Simulation summary

When a single Pt atom adsorbed on the H-passivated Si(100)-2×1 surface with one H per dimer atom (including any reaction with the surface) is calculated with PBEsol (remark: the same calculation in r2SCAN+rVV10 missed its lab check; an atom lies within the surface; it reacts with the surface, and a lower structure may well be missing; the program warned about an electronic state), the binding energy against the free atom (positive if bound) is 5.96 eV.